DFT results

crystal; symmetry; case; functional; E_f(V_X) for the most electronegative element X [eV]; vacancy-induced change in total magnetic moment [Bohr magnetons]
Hf4CN3; R-3m; V_N[0] center; r2SCAN; 3.45; 0.00
Ga2Si2O7; P21/c; V_O[0] center; r2SCAN; 4.98; 0.00
Zr6C5; C2/m; neutral C vacancy; r2SCAN; 1.99; 0.00
wolframite-type ScTaO4; -; V_O[0] center; r2SCAN; 6.57; 0.00